Simulation summary

Compound & Space group & Theory & Volume [Å³/atom] \\
\hline
Cd$_2$F$_{15}$Ni$_3$ & R3 & r2SCAN+U & 12.2 \\
CGa$_2$La$_2$Re$_2$ & C2/m & r²SCAN & 19.5 \\
K4CdP2 & R-3m & r²SCAN & 36.1 \\
CsPb & C2/c & r²SCAN & 51.3 \\